{"compound": "mercury indium telluride HgIn2Te4", "space_group": "I-42m", "method": "HSE06", "calculated energy band gap [eV]": 1.2, "experiment": "band gap 0.9 eV (defect stannite, single crystal, 300 K, direct, E perpendicular to c, electroreflectance)"}
{"compound": "orthorhombic yttrium orthoferrite", "system": "on the r2SCAN+U structure", "method": "r2SCANh", "calculated energy band gap [eV]": 3.1, "experiment": "band gap 2.6 eV (n-type electrode)"}